Computed values

Task: estimate the LDA result for AlHf3N [Cmcm, no. 63].
Answer: density of electronic states g(E) within roughly 0.4 eV on either side of the Fermi level 0.535 states/eV per atom

Q: What does r2SCAN give for a neutral As vacancy (5-fold site) in Ca2Cu4GeAs3 [P-4m2] (30-atom cell)?
A: The density of electronic states g(E) within roughly 0.4 eV on either side of the Fermi level is 0.294 states/eV per atom.

Q: What does HISS give for Pd at the Si position (Pd_Si) in Hf3Si2 [P4/mbm, no. 127] (1 in 12)?
A: The density of electronic states g(E) within roughly 0.4 eV on either side of the Fermi level is 0.496 states/eV per atom.

Q: What does vdW-DF-cx give for AuLaCaGe [F-43m, no. 216]?
A: The density of electronic states g(E) within roughly 0.4 eV on either side of the Fermi level is 0.335 states/eV per atom.